Simulation summary

thermal Ir ALD on Ir(211) (Ir(acac)3 + O3), doses: 10 Pa for 2 s then 100 Pa for 10 s, with 5 s purges, acac: acetylacetonate | a mean-field microkinetic model on r2SCAN+rVV10//rev-vdW-DF2 (worse than guessing on published processes) (remark: this model missed its lab check; every site acts as a step edge in the model; the model has no sink for the precursor's carbon, so any that stays limits growth; no sign that the precursor is stable; crowding rests on a rough rule; saturation is unsure, as dense layers rebuild the surface) | T_max of the ALD window (temperature scan from 50 to 400 °C) 400 °C